Compound; Symmetry; Case; Functional; Remark; Result
Ta2CuAl5; P4/mmm, No. 123; substitutional manganese impurity at the copper site, 1 in 4; DFT-PBEsol; -; substitution energy -0.11 eV
ferrous fluoride (FeF2); -; film, in (001) orientation,, about 10 Å thick, with Cl for the outermost F; DFT-r2SCAN; doubtful: the result may owe much to the strain of another method's geometry; electron affinity 5.05 eV